DFT results

Task: estimate the r2SCAN+rVV10 result for BaAg4Se3 (space group Cmcm).
Answer: density ρ 7.08 g/cm3, formation energy with respect to competing phases 12 meV/atom and cohesive energy 3.57 eV atom⁻¹

Q: What does r2SCAN, from the Fermi surface give for Hg1 P1 Pt5 (space group P4/mmm, tetragonal)?
A: The average plasma frequency is 4.39 eV.

Q: What does r2SCAN give for Te4 Ti5 (space group I4/m, tetragonal) (treated as non-magnetic)?
A: The formation energy from the elements is -0.77 eV atom⁻¹.

Q: What does r2SCAN give for Nb4Co4Si7 (space group I4/mmm)?
A: The average volume per atom is 12.9 Å³ per atom.